Q: What does r2SCAN+rVV10 with HSE06 band edges give for praseodymium on the cesium site in rhombohedral CsPrS2 (R-3m) (under the most favorable growth conditions for the defect) (remark: further charges may be stable)?
A: The formation energy with Fermi level at valence band top (charge +2) is -3.18 eV and the formation energy with Fermi level at valence band top (charge +1) is -0.67 eV.